Calculated properties

According to DD-PBE0, F_O in amorphous In-Ga-Zn-O (In:Ga:Zn = 2:1:3) (at an O site originally bonded to In at 2.05 Å, Zn at 2.16 Å, In at 2.28 Å, In at 2.29 Å) (remark: a learned potential made the glass; not checked against measurements; one site in one model) has a Fermi level, counted upwards from the conduction band minimum, at which the ion takes two electrons and parts into a neutral O vacancy and a distant ion (charge +1) of 0.46 eV. At the B3LYP-D4/C-PCM level, the first transition state in the aqueous cleavage of the Si-O bond of SiF3-OZr(OH)3 (a cluster model of a silicate of Zr) by water (helped by H3PO4) (3 further explicit waters, etchant at 1 mol/L, associative path; at this point: Si-O forms and 2 H transfers) shows a d(Si–O) for the bond to the leaving group of 1.626 Å, an imaginary-mode frequency ν_i (magnitude) of 404 cm-1, a Si···O distance for the bond being formed of 1.849 Å and an angle θ between the incipient bond and the bond to the leaving group (LG) of 89 deg. According to collision-limit rate theory on ωB97M-V//ωB97X-D3(BJ), the gas-phase ligand exchange TiH2CpCl + SiH4 → TiH3Cp + SiH3Cl (remark: not checked against measurements; no saddle was found, and the real rate may be far lower; one step's saddle wasn't found in DFT) has a log10 of the upper-bound bimolecular rate constant in cm³/(molecule·s) at 100 °C (high-pressure limit) of -25.8, a log10 of the upper-bound bimolecular rate constant in cm³/(molecule·s) at 200 °C (high-pressure limit) of -22.0, a log10 of the upper-bound bimolecular rate constant in cm³/(molecule·s) at 300 °C (high-pressure limit) of -19.5 and a log10 of the upper-bound bimolecular rate constant in cm³/(molecule·s) at 400 °C (high-pressure limit) of -17.8. According to DFT-r2SCAN, the Mn_Cu–P_Cu defect pair in copper (Cu) in Fm-3m (108-site supercell, 3.59 Å apart, on lattice sites 3.57 Å apart, sharing 4 host neighbours) (remark: this method missed its lab check on indium's pairs in Cu and Ag) has a binding energy (positive for attraction) of -0.034 eV. According to DD-PBE0 on HSE06 geometries, a defect pair of magnesium replacing aluminum and hafnium replacing aluminum in sapphire (aluminum(III) oxide) (charge -1, spin 1/2, about C3 symmetry, nucleus: O with 4 Al at 1.86 to 1.98 Å, 3.37 Å from the atom with the most spin, mean of 3 alike) has a ¹⁷O A_iso of -16.1 MHz, an anisotropic part b of the ¹⁷O hyperfine interaction (A∥ = a_iso + 2b) of -1.51 MHz, a quadrupolar coupling constant χ of oxygen-17 of 2.30 MHz and an integrated spin magnetization in the atom's Voronoi volume of 0.026 electrons. At the DFT-HSE06 level, a regular Si-Si bond with added S near the interface of SiO2 on Si0.5Ge0.5(001) strained to Si (1.6 Å into the Si0.5Ge0.5 from interface 1) (remark: one site in one model; not checked against measurements) shows a detachment energy of sulfur as a free atom, with the charge state staying at 0 of 3.54 eV, a binding energy relative to an isolated S atom (positive if bound) with the Fermi level at the valence band maximum of Si0.5Ge0.5 of 3.54 eV, a S binding energy relative to the gas-phase atom (positive when bound, E_F midway between the VBM and CBM of Si0.5Ge0.5) of 3.54 eV and a BE w.r.t. free S atom (positive = bound, E_F at Si0.5Ge0.5 CB edge) of 3.54 eV. At the optB88-vdW//rev-vdW-DF2 level, the reaction AlFI3* → AlI3* + F* on Al-terminated D023-ZrAl3(110) (remark: the same calculation in rev-vdW-DF2 missed its lab check; DFT didn't follow the whole path) shows an activation energy from the adsorbed reactant of 0.72 eV. At the rev-vdW-DF2 level, Si2Cl6 adsorbed on Si-terminated IrSi(011) (axes b < a < c) precovered with 19.1 Ir per nm² (1.57 nm² cell) (remark: the surface itself rearranges) shows a net charge of the adsorbed species by Bader analysis of 0.10 e, a work function change upon adsorption, ΔΦ of -0.75 eV and an ω_max of the adsorbate (harmonic) of 584 cm-1. According to r2SCAN-D4//ωB97X-D3(BJ), the gas-phase dissociative ionization e⁻ + NbCl4(OiPr) → NbCl3(OiPr) + Cl⁺ + 2 e⁻ (remark: not checked against measurements) has a thermochemical threshold at 0 K of 16.49 eV. According to ωB97X-D3(BJ), the gas-phase protolysis SiH2Cl2 + PH3 → PH2SiH2Cl + HCl has a length of the reacting Si–Cl bond in the first reactant of 2.04 Å, a Si-Cl Mayer BO (reacting bond, reactant 1) of 1.18, a Hirshfeld charge q_Si in reactant 1 of 0.35 e, an internuclear distance of the reacting H–P bond in the second reactant of 1.42 Å and a H-P Mayer BO (reacting bond, reactant 2) of 0.98. According to DFT (LDA), perovskite BaTiO3 with 1 K on the Ba site and 1 Ta on the Ti site in 8 formula units (one quasi-random cell, stress-free, space group Cm, pseudocubic axes a ≤ b ≤ c) (remark: not checked against measurements) has a unit-cell dimension a of 3.953 Å, a cell parameter along the b axis of 3.953 Å, a cell length c of 3.954 Å, a formula unit volume V_fu of 61.78 Å³, an average bond angle at the anions bridging octahedra of 174.2 deg and a maximum deviation of the cell angles from 90° of 0.1 deg. At the DFT-r2SCAN level, in-plane diffusion of Si in the Σ = 7 (321)[-111] symmetric tilt grain boundary of Rh (fcc) (remark: this method missed its lab check) shows a ΔE_sub of Si relative to the most stable Si state there of 0.00 eV, an energy of the Si_Rh–V_Rh pair relative to the most stable Si state there of 0.81 eV and an E(Si interstitial or interstitialcy) − E(most stable Si state there) of 0.30 eV. According to DFT (LDA), TiO2 in the rutile structure with Ti partially replaced by Sc and V (1 and 1, respectively, in 16 formula units) (lowest arrangement found, stress-free, space group Cm, the ideal rutile cell's axes a ≤ b) (remark: the same calculation in PBEsol on the r2SCAN+rVV10 structure missed its lab check) has an a-axis high-frequency permittivity ε_∞ of 7.31, an electronic dielectric constant ε_∞ along b of 7.31 and a high-frequency dielectric constant along c of 8.61. According to B2GP-PLYP-D3(BJ)//ωB97X-D3(BJ), the gas-phase dissociative ionization e⁻ + GaMe3(thf) → GaMe3⁺ + THF + 2 e⁻ (thf: tetrahydrofuran) (remark: not checked against measurements) has a thermochemical threshold at 0 K of 9.20 eV. According to DFT-r2SCAN, an O atom (bonded to 4 Zn; 3.81 Å from the defect) at interstitial H (charge +1; as a hydroxyl; nearest metals Zn at 2.4 Å, Zn at 2.5 Å, Zn at 2.5 Å, Zn at 2.6 Å and In at 2.7 Å) in non-crystalline In-Zn oxide of metal composition In:Zn = 1:5 (remark: not checked against measurements; a learned potential made the glass; without the cell's charged background, about 0.2 eV higher per unit of positive charge; with the core hole its sign may differ) has an initial-state ΔBE(O 1s) vs. the O mean in the defect-free film of 0.09 eV and an initial-state O 1s core-level binding energy shift relative to the same atom in the defect-free structure of -0.05 eV. According to DD-r2SCAN + one-dimensional multiphonon theory with HSE06 coupling, a native zirconium interstitial in monoclinic zirconium(IV) oxide in P21/c (net spin 1 μB at charge +3 and 0 μB at charge +2) (remark: other routes probably dominate; such values missed their lab check badly, and real capture can be far faster) has a direct non-radiative multiphonon capture cross-section for electrons at 300 K, defect initially in charge state +3 of 1.9e-17 cm². At the ωB97M-V/SMD//B3LYP-D4 level, the aqueous wet-etch step in which water breaks the Si-Cl bond of the post-halogen-etch silicon model cluster Si(SiH3)3-Cl (1 further explicit water, in pure water, direct path with no adduct) (remark: this method missed its lab check) shows a G(reactant complex) − G(separated reactants) at 25 °C of 19.4 kJ/mol and a Gibbs free energy change from the separated reactants to the product complex at 25 °C of 37.5 kJ/mol. According to TASK, N on O's site near the interface of amorphous SiO2 on amorphous InGaZnO4 (6.3 Å into the amorphous InGaZnO4 from interface 2) (remark: one site in one model; the glass itself may hold the carrier; includes a wider rearrangement of the stack; an unsure charge correction; its depth differs with its charge; the same calculation in HSE06 missed its lab check) has a (+5/+3) charge transition level above the VBM of amorphous InGaZnO4 of 0.97 eV. At the TASK level, H_i near the Al2O3/InP(001) interface with In termination (6.1 Å into the InP from interface 2, the lower cation-terminated (001) face of InP against Al2O3, bonded to 1 P at charge +1, bonded to 1 In at charge -1) (remark: one site in one model; shallow levels aren't counted; its depth differs with its charge) shows an equilibrium charge state with E_F = E_VBM of InP of 1 e and a favored charge state under n-type-limit conditions, E_F = E_C of InP of -1 e. According to DFT-r2SCAN, an O atom (bonded to 4 Zn; 3.57 Å from the defect) at interstitial H (charge -1; as a hydroxyl; nearest metals Zn at 2.4 Å, Zn at 2.5 Å, Zn at 2.5 Å, Zn at 2.6 Å and In at 3.0 Å) in non-crystalline In-Zn oxide of metal composition In:Zn = 2:1 (remark: not checked against measurements; a learned potential made the glass; it may ionize in a larger cell; metals trap two of the electrons, and in HSE06 such forms are almost never as stable as charge +1; without the cell's charged background, about 0.2 eV higher per unit of positive charge; with the core hole its sign may differ) has an initial-state ΔBE(O 1s) vs. the O mean in the defect-free film of -0.18 eV and an initial-state O 1s core-level binding energy shift relative to the same atom in the defect-free structure of -0.13 eV. At the r2SCAN+rVV10 level, initially bare monoclinic WO3(001), after replacing 1.8 O per nm² by 2 Cl each (1.08 nm² cell) shows a vacuum level shift relative to the unmodified surface, referenced to the electrostatic potential deep in the slab of 0.38 eV. According to ωB97M-V//ωB97X-D3(BJ), the gas-phase reaction of Al(CH3)3 with (CH3)2NNH2 to form Al(CH3N(CH3)NH)(CH3)2 by proton transfer and CH4 elimination has an Eckart tunnelling correction κ for the highest-energy TS at 100 °C of 3, an Eckart tunnelling correction κ for the highest-energy TS at 200 °C of 2, an Eckart tunnelling correction κ for the highest-energy TS at 300 °C of 1.6 and an Eckart tunnelling correction κ for the highest-energy TS at 400 °C of 1.4. According to r2SCAN+rVV10, layered hexagonal Al0.75Sc0.25N held planar, containing substitutional oxygen on 6.25% of anion sites compensated by vacancies on 2.08% of cation sites (clamped to the wurtzite phase's (0001) plane at -1% biaxial strain, one quasi-random Al35Sc12N45O3 cell) (remark: not checked against measurements) has an a-axis length of 3.189 Å and a c-axis length of 4.517 Å. At the HSE06 (partly with r2SCAN force constants) + T-matrix level, titanium in an interstitial position in 3C-carborundum in F-43m (charge +4) (remark: not checked against measurements; the defect's scattering is probably a little low; a charged defect's resonance can depend on the cell's size; from a small supercell, whose images affect the defect strongly) shows a ν_res, lowest resonant scattering frequency of phonons, sharp or broad, from phase shifts of 7.8 THz. According to DFT (LDA), Ca-Sn co-doped wurtzite AlN with 25% Ca and 25% Sn on the cation sites (stress-free, one quasi-random Al24Ca12Sn12N48 cell) (remark: the same calculation in r2SCAN+rVV10 missed its lab check; the gap is narrow, which makes responses unsure) has a squared thickness-mode coupling factor k_t² of 11.0 %. According to DFT-r2SCAN, an O atom (bonded to 4 In at 2.17 to 2.30 Å) in In2O3 in the amorphous state (defect-free, quenched sample 5) (remark: such values missed their lab check; a learned potential made the glass) has an oxygen-17 quadrupolar coupling C_Q of 2.00 MHz and a quadrupolar asymmetry of 0.58. According to r2SCAN+rVV10, the band of the bend of CH bonded to two O (the lower in wavenumber of 2 such; one mode per cell) at the reacting site after the step O-HfCl3* + HCOOH → O-HfCl2(O2CH)* + HCl (earlier: HfCl4 binds at O-H and loses Cl as HCl) on α-cristobalite SiO2(101) with 4.9 single silanols per nm² (1.6 nm² cell) (remark: such values missed their lab check in r2SCAN+rVV10; the product may have lower forms) has an ω_harm of 1057 cm-1 and a harmonic frequency of the deuterated isotopologue (D replacing H) of 899 cm-1. At the r2SCAN ΔSCF level, the metal atom (of those within 4 Å) whose 1s level changes most at an O vacancy (charge +2) in amorphous In-Ga oxide (In:Ga = 1:5) (remark: not checked against measurements; a learned potential made the glass; some sites aren't minima in HSE06; most sites include a lasting rearrangement of the glass) shows an In 3d binding energy shift scatter (1σ, 6 sites where the selected atom is In) of 0.21 eV. At the LAK on r2SCAN geometries level, Sb-substituted ZnTe (F-43m, Te-site dopant fraction 6.25%, dopant concentration 1.1×10²¹ cm⁻³) (periodic array of neutral dopants, at the undoped r2SCAN+rVV10 lattice, no spin-orbit coupling) (remark: not checked against measurements) shows a spectral weight retained by the unfolded band at E_F of 65 %, a Sb character of the band at the Fermi surface of 21 % and a projection of the pristine host band onto the atom the dopant replaces, at the Fermi surface of 5.1 %. At the r2SCAN-D4//ωB97X-D3(BJ) level, the gas-phase abstraction Al(CH3CH(CH3)O)(CH3)2 + H → Al(CH3CH(CH3)O)(CH2)(CH3) + H2 (remark: the same calculation in ωB97M-V missed its lab check on activation energies) shows an activation enthalpy at 298 K relative to the separated reactants on the doublet surface of 2.0 kJ/mol. At the binary-encounter-Bethe (BEB) theory on G0W0 levels//ωB97X-D3(BJ) level, gaseous W(NtBu)(NMe2) (name: (tert-butylimido)(dimethylamido)tungsten) (remark: not checked against measurements; a ground state's spin is unsure) shows an electron collisional ionisation rate coefficient in a Maxwellian plasma with kT_e = 2 eV of 1.7e-15 m³/s, an electron collisional ionisation rate coefficient in a Maxwellian plasma with kT_e = 3 eV of 1e-14 m³/s, an electron collisional ionisation rate coefficient in a Maxwellian plasma with kT_e = 5 eV of 5.2e-14 m³/s and an electron collisional ionisation rate coefficient in a Maxwellian plasma with kT_e = 10 eV of 2.3e-13 m³/s. At the transition-state theory with Eckart tunneling on CCSD(T)//ωB97X-D3(BJ) level, the gas-phase ligand exchange WH2Br3 + SiH4 → WH3Br2 + SiH3Br (remark: not checked against measurements; strong spin-orbit coupling is left out; its basis overbinds saddles with such heavy atoms, so the barrier is probably too low) shows a log10(k_∞/cm³ molecule⁻¹ s⁻¹) at 100 °C of -23.0, a log10(k_∞/cm³ molecule⁻¹ s⁻¹) at 200 °C of -21.1, a log10(k_∞/cm³ molecule⁻¹ s⁻¹) at 300 °C of -19.8 and a log10(k_∞/cm³ molecule⁻¹ s⁻¹) at 400 °C of -18.9.